Simulation summary

hexagonal molybdenum disilicide (0001) surface, 11.0 Å thick
functional: DFT (PBEsol)
mean distance to the nearest neighbour: 2.493 Å
distance between the film's outermost nuclei: 8.827 Å
shortest distance between two atoms: 2.437 Å

orthorhombic tridymite (silica) (C2221, #20), (110) surface, 13.1 Å thick
functional: DFT (PBEsol)
mean distance to the nearest neighbour: 1.589 Å
distance between the film's outermost nuclei: 11.54 Å
shortest distance between two atoms: 1.533 Å

C54 titanium digermanide (010) surface (Fddd, #70), 4.3 Å thick
functional: DFT (PBEsol)
mean distance to the nearest neighbour: 2.601 Å
distance between the film's outermost nuclei: 3.400 Å
shortest distance between two atoms: 2.578 Å

rhombohedral antimony (11-20) surface (R-3m, #166), 8.7 Å thick
functional: DFT (PBEsol)
mean distance to the nearest neighbour: 2.874 Å
distance between the film's outermost nuclei: 6.234 Å
shortest distance between two atoms: 2.856 Å

tetragonal SrAgNiAs2 (100) surface (I-4m2, #119), 8.5 Å thick
functional: DFT (PBEsol)
mean distance to the nearest neighbour: 2.554 Å
distance between the film's outermost nuclei: 7.561 Å
shortest distance between two atoms: 2.299 Å

TiSi2, (001) film, about 8 Å thick, with Nb for the outermost Ti
functional: DFT (PBEsol)
mean distance to the nearest neighbour: 2.534 Å
height between the outermost atoms: 6.490 Å
distance from a replaced site to the nearest atom of the rest of the film: 2.532 Å

rhombohedral NaCrSe2 (11-20) surface (R-3m, #166), 5.6 Å thick
functional: DFT (PBEsol)
mean distance to the nearest neighbour: 2.559 Å
distance between the film's outermost nuclei: 4.281 Å
shortest distance between two atoms: 2.399 Å

NbRu2Al (Fm-3m), (110) surface, 4.3 Å film
functional: r2SCAN meta-GGA
mean distance to the nearest neighbour: 2.527 Å
distance between the film's outermost nuclei: 2.245 Å
shortest distance between two atoms: 2.492 Å

boron arsenide, (110) slab, about 14 Å thick, with nitrogen in place of the outermost arsenic
functional: DFT (PBEsol)
mean distance to the nearest neighbour: 1.889 Å
height between the outermost atoms: 10.64 Å
distance from a replaced site to the nearest atom of the rest of the film: 1.514 Å

beta-indium monoselenide (P63/mmc, #194), nanosheet, thickness 1 layer
functional: PBE+D3(BJ)
mean distance to the nearest neighbour: 2.660 Å
height between the outermost atoms: 5.389 Å
lattice constant a: 4.021 Å

orthorhombic ordered NbAs0.5P0.5 (010) surface (Imm2, #44), 5.1 Å thick
functional: DFT (PBEsol)
mean distance to the nearest neighbour: 2.497 Å
distance between the film's outermost nuclei: 3.399 Å
shortest distance between two atoms: 2.444 Å

wurtzite cadmium selenide (10-10) surface (P63mc, #186), 11.2 Å thick
functional: DFT (PBEsol)
mean distance to the nearest neighbour: 2.582 Å
distance between the film's outermost nuclei: 9.194 Å
shortest distance between two atoms: 2.517 Å

cubic aluminum nitride (110) surface (Fm-3m, #225), 7.2 Å thick
functional: DFT (PBEsol)
mean distance to the nearest neighbour: 1.957 Å
distance between the film's outermost nuclei: 5.639 Å
shortest distance between two atoms: 1.936 Å

NiAg3, (111) slab, about 9 Å thick, with platinum in place of the outermost silver
functional: DFT (PBEsol)
mean distance to the nearest neighbour: 2.660 Å
height between the outermost atoms: 6.709 Å
distance from a replaced site to the nearest atom of the rest of the film: 2.587 Å

BiSbTe3 (R3m), sheet, 3 layers
functional: PBE+D3(BJ)
mean distance to the nearest neighbour: 3.053 Å
height between the outermost atoms: 27.63 Å
mean spacing of the layers: 10.09 Å

cubic RuTi (110) surface (Pm-3m, #221), 10.7 Å thick
functional: DFT-LDA
mean distance to the nearest neighbour: 2.562 Å
distance between the film's outermost nuclei: 8.572 Å
shortest distance between two atoms: 2.484 Å

hexagonal PtAg (11-20) surface (P-6m2, #187), 4.2 Å thick
functional: DFT (PBE)
mean distance to the nearest neighbour: 2.704 Å
distance between the film's outermost nuclei: 2.901 Å
shortest distance between two atoms: 2.530 Å

D019 MgCd3 (P63/mmc), (0001) surface, 12.6 Å film
functional: DFT (PBE)
mean distance to the nearest neighbour: 3.149 Å
distance between the film's outermost nuclei: 10.59 Å
shortest distance between two atoms: 3.136 Å

orthorhombic GaTeCl (Pnnm, #58), nanosheet, thickness of 3 layers
functional: PBE+D3(BJ)
mean distance to the nearest neighbour: 2.352 Å
height between the outermost atoms: 19.56 Å
mean spacing of the layers: 7.188 Å

SnO2 (P3221), (0001) surface, 6.3 Å film
functional: DFT (PBEsol)
mean distance to the nearest neighbour: 1.978 Å
distance between the film's outermost nuclei: 3.168 Å
shortest distance between two atoms: 1.929 Å

3R-NbSe2 (R3m), sheet, 1 layer
functional: PBE+D3(BJ)
mean distance to the nearest neighbour: 2.602 Å
height between the outermost atoms: 3.370 Å
lattice constant a: 3.433 Å

monoclinic ordered Mg0.6Zn0.4O (100) surface (C2/m, #12), 8.7 Å thick
functional: DFT (PBE)
mean distance to the nearest neighbour: 2.000 Å
distance between the film's outermost nuclei: 7.683 Å
shortest distance between two atoms: 1.906 Å

orthorhombic silver copper sulfide (010) surface (Cmcm, #63), 13.4 Å thick
functional: r2SCAN meta-GGA
mean distance to the nearest neighbour: 2.280 Å
distance between the film's outermost nuclei: 12.79 Å
shortest distance between two atoms: 2.113 Å

HP3-silicon disulfide (110) surface, 11.7 Å thick
functional: DFT (PBEsol)
mean distance to the nearest neighbour: 2.093 Å
distance between the film's outermost nuclei: 11.28 Å
shortest distance between two atoms: 1.947 Å